We ran ωB97X-D3(BJ) on gaseous B(GeH3)Cl2 (name: dichloro(germyl)borane) and found that its interatomic distance d(B-Ge) is 2.062 Å, its B–Cl distance (center to ligand) is 1.744 Å, its bond angle ∠(Cl–B–Cl) is 119 degrees, its smallest Cl–B–Ge bond angle is 120 degrees and its largest Cl–B–Ge bond angle is 121 degrees.